First-principles data

At the HSE06 level, Y on Hf's site next to a vacancy of O in HfO2 (space group Pca21) (charge +2, spin 1/2, on the O site with 3 Hf at a mean 2.10 Å, about C1 symmetry, nucleus: O with 2 Hf at 2.11 to 2.13 Å, 1 O at 2.30 Å and 1 Y at 2.34 Å, with the most spin) (remark: the electron may be partly the host's own) shows an isotropic hyperfine parameter a for ¹⁷O of -56.5 MHz, a ¹⁷O dipolar hyperfine coupling T (A∥ = a_iso + 2T) of -91.6 MHz, a ¹⁷O NQCC of -9.64 MHz, a quadrupolar asymmetry parameter ηQ of 0.15, an atomic spin population (Voronoi partitioning) of 0.582 electrons and an integrated s spin density inside the atomic PAW sphere of 0.011 electrons.